* LiTiO(AsO4) (space group Aem2): r²SCAN calculated bandgap energy 3.91 eV
* CuGa₂PN₄ (space group I-4): DD-r²SCANH with spin-orbit coupling calculated bandgap energy 2.69 eV
* CsRbZrF₆ (space group F-43m): HSE calculated bandgap energy 9.06 eV
* K2PtBr4 (space group P4/mmm): HSE calculated bandgap energy 2.72 eV